DFT results

Crystal	System	Method	Remark	Segregation energy relative to the middle of the film (negative if favorable) [eV per N]
unsupported 6-cation-layer Hf0.5Zr0.5O2 (111) slab cleaved from the monoclinic P21/c phase	Hf and Zr in alternate planes, bare, doped with 2 N for O and 1 O vacancy per 49 Å² cell, dopants in the outermost cation layer	LDA on r2SCAN+rVV10 geometries	the same calculation in r2SCAN+rVV10 missed its lab check	-0.605
vacuum-separated ZrO2 (010) slab containing 6 cation planes and constructed from the non-centrosymmetric orthorhombic structure (space group Pca2_1)	polar axis c, 2×1 cell, bare, doped with 2 N for O and 1 O vacancy per 54 Å² cell, dopants in the outermost cation layer	r2SCAN+rVV10	this method missed its lab check; includes a rearrangement of a face with the dopants in the middle	-0.097